DFT results

With DFT-r2SCAN, we obtain for FNbO in P2₁/c, No. 14 a net magnetization of 0.0 μB per atom.

Calculations on CrF₈V in P2₁/c, No. 14 with r²SCAN+U+rVV10 yield a net magnetization of 0.0 μB per atom.

With r²SCAN+rVV10, we obtain for O₇Ta₂Zr in Pnna, No. 52 a net magnetization of 0.0 μB per atom.

With r²SCANh, we obtain for Cu₃O₄Ru in P1̄, No. 2 a net magnetization of 0.0 μB per atom.

Calculations on LaAu3Zn5 in P4/nmm with DFT-r2SCAN yield a net magnetization of 0.0 μB per atom.

With DFT-r2SCAN, we obtain for orthorhombic calcium manganite a net magnetization of 0.0 μB per atom.

Calculations on AsMnTi in Pnma, No. 62 with DFT-r2SCAN yield a net magnetization of 0.7 μB per atom.

With DFT-r2SCAN, we obtain for Ag₂O₃Sr₂ in I4/mmm, No. 139 a net magnetization of 0.0 μB per atom.

With r²SCAN+U, we obtain for InMoO₃ in R32, No. 155 a net magnetization of 0.0 μB per atom.

With r²SCAN+rVV10, we obtain for AuBr₃Cs in C2/m, No. 12 a net magnetization of 0.0 μB per atom.

With revTPSS, we obtain for RuTa in P2/m, No. 10 a net magnetization of 0.0 μB per atom.

Calculations on O₄SrTi₃ in C2/m, No. 12 with r²SCAN+U yield a net magnetization of 0.0 μB per atom.

Calculations on Ca₂RhSi in P2₁/c, No. 14 with DFT-r2SCAN (remark: the magnetic order is undecided) yield a net magnetization of 0.1 μB per atom.

Calculations on CrN₁₅Nb₁₄ in P6̄2m, No. 189 with DFT-r2SCAN yield a net magnetization of 0.0 μB per atom.

With r²SCAN+rVV10, we obtain for Mo₂RhTe₄ in P1, No. 1 a net magnetization of 0.0 μB per atom.

With DFT-r2SCAN, we obtain for PdSi₆ in C2/m, No. 12 a net magnetization of 0.0 μB per atom.

With DFT-r2SCAN, we obtain for Be13Si3B6C2 in P-4m2 a net magnetization of 0.0 μB per atom.

With r²SCAN+U, we obtain for O₆TiW₂ in P2₁/c, No. 14 (remark: the magnetic order is undecided) a net magnetization of 0.4 μB per atom.

With r²SCAN+rVV10, we obtain for IrO₇Ru₂ in P2₁2₁2, No. 18 a net magnetization of 0.0 μB per atom.

With r²SCAN+U, we obtain for CoMoNi₂O₆ in Cmmm, No. 65 a net magnetization of 0.0 μB per atom.

With DFT-HSE06, we obtain for BaF₈O₂V₂ in P1̄, No. 2 a net magnetization of 0.0 μB per atom.

Calculations on Ge₄Hg₃ in P3̄m1, No. 164 with r²SCAN+rVV10 yield a net magnetization of 0.0 μB per atom.

Calculations on Be2Sb2O7 in P-1 with DFT-r2SCAN yield a net magnetization of 0.0 μB per atom.

With DFT-r2SCAN, we obtain for In₂N₃Sc₂ in P4/mmm, No. 123 a net magnetization of 0.0 μB per atom.